Relaxed structures from a DFT study of interstitial Au at the Lomer edge dislocation in Si (Fd-3m)

They can include metastable forms and reference structures, such as a clean host or a free molecule. Learned potentials proposed many of the starting structures, and made any amorphous part.

The defect in the dipole's cell (AuSi560, charge +1), relaxed in r2SCAN:
561
Lattice="19.118 -19.3038 -1.9265 19.1181 19.3038 1.9234 0 0 15.3992" pbc="T T T"
Si 19.223 -17.238 0.001
Si 21.235 -15.857 -0.001
Si 17.436 -15.802 0.003
Si 15.891 -11.677 0.001
Si 19.632 -11.729 -0.001
Si 23.466 -11.73 -0.003
Si 12.123 -11.56 0.003
Si 25.443 -10.367 -0.006
Si 14.045 -10.294 0.001
Si 17.78 -10.317 0
Si 21.551 -10.339 -0.003
Si 8.269 -6.477 0.002
Si 12.105 -6.476 0.001
Si 15.81 -6.314 0
Si 19.504 -6.199 -0.004
Si 23.355 -6.18 -0.011
Si 27.284 -6.077 -0.03
Si 31.246 -6.021 0.006
Si 10.187 -5.24 0.001
Si 6.489 -5.026 0.001
Si 13.886 -5.025 0
Si 17.556 -4.816 -0.001
Si 21.361 -4.809 -0.004
Si 25.232 -4.753 -0.013
Si 33.338 -4.746 -0.022
Si 29.218 -4.62 -0.04
Si 9.001 -1.246 0
Si 11.38 -1.246 0.001
Si 5.425 -0.765 0
Si 14.96 -0.763 -0.001
Si 1.573 -0.706 -0.002
Si 18.821 -0.708 -0.002
Si 22.677 -0.668 -0.006
Si 35.964 -0.659 -0.013
Si 26.582 -0.557 -0.005
Au 29.879 -1.205 1.166
Si 18.886 -18.581 1.928
Si 17.602 -14.459 1.933
Si 21.404 -14.489 1.925
Si 19.548 -13.089 1.927
Si 23.401 -13.13 1.923
Si 15.833 -12.984 1.929
Si 10.189 -9.017 1.928
Si 14.042 -9.012 1.927
Si 17.773 -8.984 1.926
Si 21.539 -8.953 1.924
Si 25.432 -8.936 1.922
Si 29.3 -8.92 1.92
Si 8.258 -7.752 1.927
Si 12.118 -7.749 1.927
Si 15.883 -7.624 1.926
Si 19.614 -7.561 1.924
Si 23.453 -7.568 1.923
Si 27.355 -7.487 1.918
Si 10.187 -3.996 1.927
Si 6.587 -3.727 1.927
Si 13.789 -3.726 1.926
Si 17.35 -3.463 1.925
Si 21.136 -3.447 1.924
Si 24.974 -3.385 1.922
Si 33.598 -3.401 1.921
Si 28.864 -3.238 1.885
Si 8.503 -2.478 1.926
Si 11.872 -2.479 1.927
Si 4.999 -2.097 1.926
Si 15.375 -2.096 1.925
Si 19.147 -2.051 1.925
Si 22.947 -2.022 1.924
Si 35.644 -1.999 1.926
Si 26.796 -1.929 1.927
Si 32.135 -1.61 1.91
Si 7.945 1.899 1.925
Si 12.441 1.898 1.925
Si 3.954 2.027 1.926
Si 16.438 2.025 1.925
Si 20.294 2.057 1.925
Si 24.088 2.099 1.928
Si 34.58 2.157 1.936
Si 27.643 2.455 1.945
Si 10.193 3.117 1.924
Si 6.054 3.349 1.924
Si 14.335 3.347 1.925
Si 18.279 3.441 1.925
Si 22.105 3.462 1.927
Si 25.71 3.699 1.926
Si 32.946 3.743 1.93
Si 29.316 3.989 1.932
Si 8.254 7.489 1.923
Si 12.126 7.49 1.923
Si 16.032 7.575 1.925
Si 19.876 7.562 1.925
Si 23.615 7.613 1.926
Si 27.379 7.739 1.927
Si 10.188 8.934 1.921
Si 14.052 8.942 1.923
Si 17.953 8.957 1.925
Si 21.725 8.977 1.925
Si 25.455 9.003 1.926
Si 29.308 9.007 1.926
Si 23.682 12.988 1.925
Si 16.114 13.132 1.92
Si 19.98 13.105 1.925
Si 18.119 14.499 1.923
Si 21.933 14.485 1.925
Si 31.026 2.498 1.952
Si 23.466 -11.729 3.848
Si 25.443 -10.366 3.848
Si 27.31 -6.039 3.847
Si 31.256 -6.012 3.83
Si 28.135 1.196 3.85
Si 10.193 4.578 3.849
Si 6.174 4.747 3.85
Si 14.212 4.745 3.85
Si 25.613 5.007 3.85
Si 8.233 6.043 3.849
Si 12.152 6.043 3.849
Si 16.103 6.173 3.85
Si 23.683 6.298 3.849
Si 17.955 10.347 3.85
Si 14.052 10.377 3.848
Si 16.036 11.734 3.849
Si 19.881 11.738 3.85
Si 12.12 11.827 3.847
Si 18.342 15.866 3.849
Si 20.343 17.258 3.849
Si 19.22 -17.239 3.854
Si 21.232 -15.859 3.85
Si 17.432 -15.805 3.863
Si 15.892 -11.675 3.855
Si 19.631 -11.729 3.853
Si 12.122 -11.559 3.855
Si 14.044 -10.294 3.853
Si 17.78 -10.316 3.852
Si 21.551 -10.339 3.85
Si 8.27 -6.478 3.853
Si 12.105 -6.476 3.853
Si 15.811 -6.314 3.853
Si 19.506 -6.199 3.852
Si 23.362 -6.177 3.855
Si 10.187 -5.24 3.852
Si 6.489 -5.027 3.852
Si 13.886 -5.025 3.852
Si 17.558 -4.816 3.851
Si 21.364 -4.808 3.852
Si 25.239 -4.747 3.855
Si 33.344 -4.747 3.865
Si 29.26 -4.561 3.859
Si 9.001 -1.246 3.851
Si 11.38 -1.246 3.852
Si 5.424 -0.765 3.852
Si 14.961 -0.763 3.851
Si 1.568 -0.705 3.854
Si 18.824 -0.707 3.852
Si 22.686 -0.666 3.854
Si 35.953 -0.655 3.861
Si 26.611 -0.549 3.857
Si 32.119 -0.434 3.931
Si 7.553 0.549 3.851
Si 12.831 0.548 3.85
Si 3.623 0.674 3.852
Si 16.767 0.672 3.85
Si 20.632 0.715 3.852
Si 24.496 0.768 3.855
Si 34.21 0.847 3.887
Si 30.532 1.243 3.855
Si 18.103 4.811 3.85
Si 21.921 4.816 3.852
Si 33.024 5.034 3.859
Si 29.313 5.235 3.857
Si 19.97 6.196 3.851
Si 27.389 6.464 3.852
Si 31.232 6.472 3.853
Si 21.725 10.314 3.85
Si 25.455 10.286 3.852
Si 23.613 11.676 3.851
Si 22.138 15.839 3.851
Si 18.865 -18.587 5.775
Si 17.599 -14.461 5.785
Si 21.403 -14.489 5.775
Si 19.547 -13.09 5.779
Si 23.401 -13.129 5.774
Si 15.828 -12.989 5.779
Si 10.188 -9.018 5.779
Si 14.04 -9.013 5.779
Si 17.772 -8.985 5.779
Si 21.541 -8.952 5.775
Si 25.436 -8.932 5.773
Si 29.305 -8.914 5.768
Si 8.258 -7.752 5.779
Si 12.117 -7.75 5.778
Si 15.882 -7.625 5.778
Si 19.614 -7.563 5.778
Si 23.454 -7.571 5.778
Si 27.359 -7.481 5.773
Si 10.19 -3.994 5.776
Si 6.584 -3.726 5.777
Si 13.797 -3.724 5.776
Si 17.373 -3.459 5.775
Si 21.194 -3.436 5.775
Si 25.136 -3.341 5.774
Si 33.486 -3.336 5.777
Si 29.301 -3.08 5.763
Si 8.502 -2.478 5.776
Si 11.877 -2.479 5.777
Si 4.992 -2.098 5.776
Si 15.389 -2.096 5.775
Si 19.18 -2.051 5.775
Si 23.032 -2.019 5.776
Si 35.592 -2.015 5.777
Si 27.03 -1.894 5.776
Si 31.601 -1.884 5.766
Si 7.944 1.899 5.776
Si 12.442 1.898 5.775
Si 3.952 2.027 5.777
Si 16.438 2.025 5.776
Si 20.293 2.057 5.777
Si 24.088 2.099 5.779
Si 34.576 2.152 5.81
Si 27.63 2.452 5.769
Si 31.011 2.481 5.784
Si 10.193 3.117 5.775
Si 6.053 3.349 5.775
Si 14.335 3.348 5.775
Si 18.278 3.441 5.776
Si 22.104 3.462 5.777
Si 25.706 3.702 5.772
Si 32.933 3.728 5.78
Si 29.31 3.98 5.775
Si 8.254 7.49 5.774
Si 12.126 7.491 5.773
Si 16.032 7.576 5.774
Si 19.876 7.562 5.775
Si 23.614 7.613 5.775
Si 27.378 7.739 5.778
Si 10.189 8.935 5.773
Si 14.052 8.942 5.773
Si 17.953 8.957 5.775
Si 21.725 8.977 5.775
Si 25.455 9.003 5.777
Si 29.307 9.007 5.777
Si 23.683 12.986 5.777
Si 16.119 13.131 5.777
Si 19.982 13.104 5.776
Si 18.121 14.499 5.776
Si 21.934 14.485 5.776
Si 19.212 -17.243 7.697
Si 21.226 -15.862 7.697
Si 17.407 -15.831 7.697
Si 15.886 -11.681 7.705
Si 19.636 -11.723 7.698
Si 23.469 -11.727 7.698
Si 12.117 -11.565 7.705
Si 25.447 -10.363 7.698
Si 14.04 -10.298 7.703
Si 17.777 -10.32 7.703
Si 21.554 -10.335 7.699
Si 8.271 -6.477 7.703
Si 12.108 -6.474 7.702
Si 15.817 -6.311 7.701
Si 19.518 -6.193 7.7
Si 23.384 -6.164 7.698
Si 27.344 -6.022 7.69
Si 31.274 -6.021 7.693
Si 10.189 -5.239 7.702
Si 6.49 -5.027 7.702
Si 13.89 -5.024 7.701
Si 17.566 -4.815 7.7
Si 21.381 -4.805 7.699
Si 25.275 -4.738 7.697
Si 33.345 -4.738 7.697
Si 29.312 -4.556 7.688
Si 9.001 -1.246 7.7
Si 11.381 -1.245 7.701
Si 5.418 -0.765 7.701
Si 14.966 -0.763 7.7
Si 1.553 -0.707 7.701
Si 18.834 -0.708 7.7
Si 22.705 -0.666 7.701
Si 35.922 -0.66 7.7
Si 26.649 -0.544 7.701
Si 31.98 -0.536 7.696
Si 7.55 0.547 7.7
Si 12.834 0.547 7.7
Si 3.614 0.671 7.7
Si 16.772 0.671 7.7
Si 20.642 0.713 7.7
Si 24.515 0.764 7.7
Si 34.12 0.777 7.698
Si 28.124 1.231 7.702
Si 30.507 1.238 7.701
Si 10.193 4.579 7.699
Si 6.174 4.747 7.7
Si 14.212 4.746 7.699
Si 18.103 4.812 7.7
Si 21.921 4.816 7.701
Si 25.61 5.008 7.698
Si 33.018 5.028 7.705
Si 29.309 5.226 7.702
Si 8.233 6.043 7.699
Si 12.152 6.044 7.699
Si 16.103 6.174 7.7
Si 19.97 6.196 7.7
Si 23.682 6.299 7.699
Si 27.389 6.461 7.702
Si 31.228 6.467 7.701
Si 17.958 10.345 7.7
Si 21.727 10.311 7.701
Si 25.457 10.284 7.704
Si 14.051 10.383 7.694
Si 16.041 11.733 7.702
Si 19.883 11.736 7.701
Si 23.615 11.674 7.702
Si 12.121 11.842 7.691
Si 22.126 15.841 7.701
Si 18.308 15.868 7.701
Si 20.322 17.253 7.7
Si 18.868 -18.586 9.621
Si 17.603 -14.457 9.605
Si 21.402 -14.491 9.619
Si 19.549 -13.089 9.615
Si 23.399 -13.133 9.618
Si 15.823 -12.996 9.628
Si 10.19 -9.017 9.627
Si 14.042 -9.012 9.626
Si 17.776 -8.982 9.624
Si 21.547 -8.948 9.622
Si 25.445 -8.925 9.62
Si 29.31 -8.914 9.62
Si 8.259 -7.752 9.627
Si 12.119 -7.749 9.626
Si 15.885 -7.624 9.625
Si 19.619 -7.56 9.623
Si 23.463 -7.564 9.622
Si 27.373 -7.47 9.617
Si 10.19 -3.994 9.626
Si 6.583 -3.725 9.626
Si 13.798 -3.723 9.625
Si 17.377 -3.459 9.624
Si 21.2 -3.436 9.623
Si 25.148 -3.341 9.621
Si 33.474 -3.339 9.62
Si 29.309 -3.098 9.617
Si 8.502 -2.478 9.625
Si 11.878 -2.478 9.626
Si 4.991 -2.099 9.626
Si 15.391 -2.096 9.624
Si 19.184 -2.052 9.624
Si 23.041 -2.02 9.623
Si 35.582 -2.018 9.621
Si 27.045 -1.897 9.621
Si 31.579 -1.894 9.615
Si 7.943 1.898 9.624
Si 12.443 1.898 9.624
Si 3.948 2.025 9.624
Si 16.44 2.025 9.624
Si 20.296 2.056 9.624
Si 24.094 2.096 9.624
Si 34.538 2.112 9.618
Si 27.623 2.467 9.626
Si 31.007 2.473 9.624
Si 10.193 3.116 9.623
Si 6.051 3.348 9.623
Si 14.336 3.347 9.624
Si 18.28 3.441 9.625
Si 22.108 3.459 9.625
Si 25.7 3.71 9.627
Si 32.927 3.721 9.626
Si 29.312 3.98 9.629
Si 8.257 7.493 9.622
Si 12.127 7.493 9.622
Si 16.031 7.578 9.623
Si 19.877 7.562 9.625
Si 23.618 7.607 9.629
Si 27.38 7.731 9.631
Si 10.192 8.94 9.621
Si 14.051 8.947 9.621
Si 17.954 8.957 9.625
Si 21.728 8.974 9.627
Si 25.458 8.998 9.629
Si 29.306 9.005 9.628
Si 23.683 12.988 9.626
Si 16.118 13.138 9.624
Si 19.982 13.104 9.625
Si 18.121 14.496 9.625
Si 21.933 14.485 9.625
Si 19.223 -17.239 11.542
Si 21.234 -15.859 11.545
Si 17.445 -15.792 11.528
Si 15.891 -11.678 11.548
Si 19.631 -11.731 11.543
Si 23.465 -11.733 11.541
Si 25.441 -10.372 11.536
Si 14.044 -10.296 11.55
Si 17.78 -10.318 11.547
Si 21.55 -10.341 11.543
Si 15.816 -6.312 11.55
Si 19.517 -6.194 11.548
Si 23.383 -6.165 11.546
Si 27.341 -6.025 11.545
Si 31.273 -6.021 11.548
Si 13.89 -5.024 11.55
Si 17.566 -4.815 11.549
Si 21.38 -4.806 11.547
Si 25.273 -4.739 11.545
Si 33.345 -4.738 11.543
Si 29.311 -4.555 11.547
Si 9.001 -1.246 11.55
Si 5.418 -0.765 11.55
Si 14.965 -0.763 11.549
Si 1.555 -0.707 11.549
Si 18.833 -0.708 11.548
Si 22.703 -0.667 11.546
Si 35.926 -0.661 11.542
Si 26.645 -0.55 11.546
Si 31.989 -0.539 11.533
Si 7.55 0.548 11.549
Si 12.834 0.548 11.549
Si 3.615 0.672 11.549
Si 16.771 0.671 11.549
Si 20.641 0.713 11.548
Si 24.512 0.762 11.548
Si 34.127 0.779 11.54
Si 28.122 1.222 11.546
Si 30.505 1.225 11.54
Si 10.193 4.579 11.547
Si 6.175 4.746 11.547
Si 14.212 4.746 11.548
Si 18.103 4.812 11.549
Si 21.92 4.816 11.548
Si 8.234 6.043 11.546
Si 12.153 6.044 11.547
Si 16.102 6.175 11.548
Si 19.97 6.196 11.549
Si 17.957 10.347 11.55
Si 14.055 10.38 11.548
Si 16.04 11.736 11.548
Si 19.883 11.736 11.55
Si 12.128 11.834 11.547
Si 22.124 15.841 11.55
Si 18.302 15.868 11.549
Si 20.318 17.252 11.548
Si 12.122 -11.56 11.552
Si 8.271 -6.477 11.552
Si 12.108 -6.474 11.551
Si 10.189 -5.239 11.551
Si 6.49 -5.027 11.551
Si 11.381 -1.245 11.55
Si 25.615 4.999 11.562
Si 33.01 5.019 11.553
Si 29.312 5.213 11.562
Si 23.686 6.294 11.557
Si 27.393 6.454 11.558
Si 31.225 6.463 11.555
Si 21.727 10.312 11.55
Si 25.457 10.286 11.551
Si 23.614 11.675 11.55
Si 27.345 -7.503 13.448
Si 34.596 2.168 13.417
Si 18.893 -18.58 13.471
Si 17.601 -14.46 13.469
Si 21.404 -14.489 13.471
Si 19.548 -13.09 13.471
Si 23.401 -13.13 13.47
Si 15.832 -12.987 13.473
Si 10.189 -9.017 13.477
Si 14.041 -9.012 13.475
Si 17.772 -8.985 13.472
Si 21.537 -8.956 13.468
Si 25.426 -8.946 13.459
Si 29.302 -8.92 13.469
Si 8.258 -7.752 13.476
Si 12.118 -7.749 13.475
Si 15.883 -7.625 13.474
Si 19.613 -7.563 13.471
Si 23.45 -7.575 13.464
Si 10.19 -3.994 13.476
Si 6.584 -3.726 13.475
Si 13.797 -3.724 13.475
Si 17.372 -3.46 13.473
Si 21.191 -3.437 13.471
Si 25.13 -3.345 13.47
Si 33.496 -3.337 13.464
Si 29.294 -3.093 13.485
Si 8.503 -2.478 13.475
Si 11.877 -2.479 13.475
Si 4.993 -2.098 13.475
Si 15.388 -2.096 13.474
Si 19.178 -2.051 13.473
Si 23.028 -2.02 13.471
Si 35.598 -2.012 13.467
Si 27.024 -1.898 13.472
Si 31.621 -1.877 13.468
Si 7.945 1.899 13.473
Si 12.442 1.899 13.473
Si 3.954 2.026 13.472
Si 16.438 2.025 13.473
Si 20.292 2.057 13.472
Si 24.083 2.098 13.469
Si 27.639 2.43 13.488
Si 31.004 2.453 13.464
Si 10.194 3.117 13.473
Si 6.054 3.349 13.472
Si 14.335 3.348 13.473
Si 18.278 3.442 13.473
Si 22.102 3.463 13.473
Si 25.712 3.689 13.49
Si 32.927 3.714 13.48
Si 29.311 3.965 13.496
Si 8.256 7.49 13.471
Si 12.127 7.491 13.472
Si 16.031 7.576 13.474
Si 19.877 7.561 13.474
Si 23.615 7.612 13.478
Si 27.38 7.737 13.477
Si 10.191 8.935 13.47
Si 14.051 8.944 13.473
Si 17.954 8.956 13.474
Si 21.725 8.976 13.476
Si 25.456 9.001 13.476
Si 29.308 9.007 13.476
Si 23.683 12.988 13.475
Si 16.118 13.138 13.473
Si 19.982 13.105 13.474
Si 18.121 14.497 13.473
Si 21.933 14.485 13.474
Si 32.219 -0.42 15.289
Si 7.554 0.549 15.399
Si 12.831 0.548 15.399
Si 3.626 0.675 15.399
Si 16.765 0.672 15.398
Si 20.627 0.715 15.397
Si 24.479 0.772 15.394
Si 34.268 0.896 15.355
Si 28.12 1.183 15.439
Si 30.553 1.242 15.444
Si 10.193 4.578 15.398
Si 6.175 4.746 15.398
Si 14.212 4.745 15.399
Si 18.104 4.811 15.399
Si 21.921 4.815 15.4
Si 25.615 5.006 15.404
Si 33.022 5.029 15.396
Si 29.315 5.231 15.406
Si 8.233 6.043 15.396
Si 12.152 6.043 15.397
Si 16.103 6.173 15.399
Si 19.97 6.196 15.4
Si 23.684 6.297 15.401
Si 27.391 6.462 15.402
Si 31.233 6.47 15.4
Si 17.956 10.346 15.398
Si 21.725 10.313 15.4
Si 25.456 10.286 15.4
Si 14.05 10.38 15.4
Si 16.039 11.733 15.395
Si 19.881 11.738 15.399
Si 23.613 11.675 15.399
Si 12.119 11.835 15.4
Si 22.128 15.841 15.399
Si 18.311 15.867 15.397
Si 20.325 17.254 15.398
